First-principles data

aqueous cleavage of the As-O bond of As(OH)2-OAs(OH)2 (a cluster model of the native oxide of a III-V compound of As) by H2O2 (keeping its O-O bond), 3 additional explicit water molecules, 1 M etchant, associative pathway, not the lowest path found | LC-ωPBE-D3(BJ)/SMD//B3LYP-D4 (remark: this method missed its lab check) | activation free energy at 25 °C (largest rise from the reactants or any earlier minimum) 112.7 kJ mol⁻¹
polar orthorhombic (Pca21) ZrO2 with Te on 6.25% of the cation sites, stress-free, one quasi-random Zr30Te2O64 cell | r2SCAN+rVV10 (remark: not checked against measurements) | arithmetic mean of the Voigt and Reuss bulk moduli 203 GPa | polycrystalline shear modulus in the Hill approximation 104 GPa
W(110) (clean surface), reaction Hf(NMe2)4 → C8H23HfN4* + H* (by C-H scission; Hf(NMe2)4 = tetrakis(dimethylamido)hafnium) at a full inhibitor layer of hexamethyldisilazane (bound by SiMe3(NHSiMe3) → Si2C6H18N* + ½ H2; 2.0 per nm²), surface cell area 1.48 nm² | optB88-vdW//r2SCAN+rVV10 (remark: not checked against measurements; an unconfirmed saddle; the inhibitors move aside, over an unknown barrier) | apparent barrier (transition state vs. separated reactants) 0.44 eV | activation barrier from the adsorbed state 1.23 eV | shift of the transition-state energy by the inhibitor, inhibited less uninhibited surface, each at its best site 3.36 eV
adsorbate-free Mo(110) surface, ordered monolayer of the thiol C12H23F3S (R-SH → RS* + ½ H2, R = 12,12,12-trifluorododecyl), 3.58 molecules/nm², 1 per cell | r2SCAN+rVV10 on rev-vdW-DF2 geometries (remark: not checked against measurements) | SAM formation energy per molecule vs the unfunctionalized surface and gas-phase precursor (negative if exothermic) -3.68 eV | work function of the bare surface 4.76 eV
orthorhombic Pca2₁ Hf0.5Zr0.5O2, fully relaxed, single Hf16Zr16O64 SQS | HSE06 | computed bandgap 5.74 eV
clean Ru(0001) vs. methylated amorphous SiO2 as a proxy for SiOCH, with Si-CH3 and OH densities of 2.8 and 1.4 nm⁻², initial uptake of tricarbonyl(trimethylenemethane)ruthenium after the inhibitor butylphosphonic acid (100 Pa; a layer with a one-molecule gap in each cell wherever it stays, which leaves SiOCH with none), precursor pressure of 10 Pa | transition-state theory on r2SCAN+rVV10 (no better than guessing on published processes) (remark: this method missed its lab check on sticking probabilities; first steps on ideal surfaces, not a film's selectivity; one patch of a glass that a learned potential made; the slab may have a lower form; this approach missed its lab check on selectivity; uptake on Ru(0001) is rough; uptake on SiOCH may be too low) | log10[uptake rate on Ru(0001) / uptake rate on SiOCH] at 150 °C -12.3
the gas-phase ion-pair formation e⁻ + CuCl(CNMe) → CuCl⁻ + CNMe⁺ + e⁻, CNMe: methyl isocyanide | CCSD(T)//ωB97X-D3(BJ) (remark: not checked against measurements) | thermodynamic threshold energy at 0 K 12.37 eV
W vacancy in a stack of amorphous Al2O3 between W(110) electrodes with 6.2 more O per nm², at interface 1 in the electrode's terminating plane, bound to 2 O + 6 W, defect density 8.8×10¹³ per cm² | LAK (remark: one site in one model; includes a wider rearrangement of the stack; not checked against measurements) | formation energy at the electrode's Fermi level (against bcc W) 0.79 eV
InGaZnO4 (amorphous, low density, 5.53 g/cm³), Ga atom (bonded to 4 O at 1.83 to 1.90 Å) (the lower in coupling of 2 such), defect-free quenched configuration #5 | LAK on r2SCAN geometries (remark: such values missed their lab check; a learned potential made the glass) | ⁷¹Ga quadrupole coupling constant (C_Q) -15.5 MHz
amorphous SiO2 with 4.1 OH groups per square nanometer, reaction O-H* + (O)2HfCl2* → (O)3HfCl* + HCl (later ligand exchange; following O-H* + HfCl4 → O-HfCl3* + HCl and then O-H* + O-HfCl3* → (O)2HfCl2* + HCl; the grafted Hf is bonded to two O and one OH of the surface), 1.45 nm² supercell | r2SCAN+rVV10 (remark: one patch of a glass that a learned potential made) | transition-state interatomic distance of the H–Cl bond made in the reaction 1.30 Å | TS bond length of the O–H bond that is cleaved 2.10 Å | TS bond length of the Hf–Cl bond that is cleaved 2.87 Å | lower bound on the imaginary mode frequency at the first-order saddle point 43 cm^-1
an isolated pair of neutral Be and Fe atoms, lowest electronic state found, head-on collision, by centre-of-mass energy | scalar-relativistic MP2 (remark: not checked against measurements; less sure, as one determinant describes the pair poorly; far from CCSD(T), as second order isn't enough) | minimum internuclear distance at a collision energy of 1 eV 1.479 Å
bare TiN(100), reaction [C4H12NSi]* + Zr(NMe2)4 → NMe2* + [C4H12NSi]Zr(NMe2)3* (Zr(NMe2)4 = tetrakis(dimethylamido)zirconium) at a full inhibitor layer of bis(dimethylamino)dimethylsilane (bound by SiMe2(NMe2)2 → SiC4H12N* + C2H6N*; 1.1 per nm²), 1.78 nm² cell, gas at 10 Pa | transition-state theory on optB88-vdW//r2SCAN+rVV10 (remark: not checked against measurements; a higher saddle may lie on the way; from a constrained structure, not a true saddle; other bonds change too; with estimated vibrations) | log10(k_−1/s⁻¹) for the reverse step at 250 °C -1.0